First-principles data

Task: estimate the PBE0-D3(BJ) result for gaseous V(OEt)4.
Answer: μ 1.73 D, highest occupied molecular orbital (HOMO) energy -6.09 eV, theoretical ΔE_HOMO-LUMO 4.52 eV, ZPE correction to the electronic energy 739.6 kJ mol⁻¹, standard absolute molar entropy, 298 K 600 J/(mol K) and harmonic frequency of the mode with the highest IR intensity 1096 cm-1

Q: What does ωB97M-V without VV10//ωB97X-D3(BJ) give for gaseous Mo(NtBu)Cl (name: (tert-butylimido)chloromolybdenum)?
A: The dipole moment μ is 3.48 D.

Q: What does scalar-relativistic r2SCAN give for an isolated pair of neutral Se and Y atoms (lowest electronic state found, positive if the Y end is positive)?
A: The electric dipole moment at an internuclear distance of 1.3 Å is 0.92 D, the electric dipole moment at an internuclear distance of 1.4 Å is -0.79 D, the electric dipole moment at an internuclear distance of 1.5 Å is 0.29 D, the electric dipole moment at an internuclear distance of 1.6 Å is 1.56 D, the electric dipole moment at an internuclear distance of 1.8 Å is 3.20 D and the electric dipole moment at an internuclear distance of 2 Å is 4.38 D.

Task: estimate the rev-vdW-DF2 result for gaseous Ti(C9H13)(C5H5)Cl2 (C9H13 has SMILES CCCCc1ccc[cH-]1) (from the crystal with space group Pna21, 4 formula units per primitive cell, hypothetical packing copied from the Zr analogue).
Answer: μ 4.33 D, average length of the Ti–Cl bonds 2.331 Å and average length of the Ti–C bonds 2.406 Å

Task: estimate the scalar-relativistic r2SCAN result for a free pair of neutral chlorine and cadmium atoms (lowest electronic state found, positive if the Cd end is positive).
Answer: electric dipole moment at an internuclear distance of 1.3 Å -0.03 D, electric dipole moment at an internuclear distance of 1.4 Å 0.03 D, electric dipole moment at an internuclear distance of 1.5 Å 0.16 D, electric dipole moment at an internuclear distance of 1.6 Å 0.35 D, electric dipole moment at an internuclear distance of 1.8 Å 0.93 D and electric dipole moment at an internuclear distance of 2 Å 1.72 D

Task: estimate the scalar-relativistic r2SCAN result for a free pair of neutral palladium and osmium atoms (lowest electronic state found, positive if the Os end is positive).
Answer: electric dipole moment at an internuclear distance of 0.9 Å 1.04 D, electric dipole moment at an internuclear distance of 1 Å 0.88 D, electric dipole moment at an internuclear distance of 1.1 Å 0.21 D, electric dipole moment at an internuclear distance of 1.2 Å 0.27 D, electric dipole moment at an internuclear distance of 1.3 Å 0.68 D and electric dipole moment at an internuclear distance of 1.4 Å 0.61 D

Q: What does PBE0-D3(BJ) give for gaseous ZrCp2(OiPr)2?
A: The μ is 0.47 D, the highest occupied molecular orbital (HOMO) energy is -6.33 eV, the theoretical ΔE_HOMO-LUMO is 6.06 eV, the ZPE correction to the electronic energy is 957.0 kJ mol⁻¹, the standard absolute molar entropy, 298 K is 629 J/(mol K) and the harmonic frequency of the mode with the highest IR intensity is 812 cm-1.

Q: What does ωB97M-V without VV10//ωB97X-D3(BJ) give for gaseous ScCl3 (name: scandium trichloride)?
A: The dipole moment μ is 0.01 D.